Q: What does optB88-vdW give for vanadium incorporated on the Ta sublattice in L12 Rh3Ta in Pm-3m (1-in-8 replacement)?
A: The N(E) within ~0.4 eV of EF is 0.651 states/eV per atom.

Q: What does r²SCAN+rVV10 give for neutral Pd on the Au site (Pd_Au) in tetragonal Au2PdCr in P4/mmm (calculated in a cell of 32 atoms)?
A: The N(E) within ~0.4 eV of EF is 0.650 states/eV per atom, the spin polarization P close to the Fermi level is 73.34 %, the net spin magnetisation per cell is 33.33 μ_B and the maximum atom-resolved spin moment is 3.869 μ_B.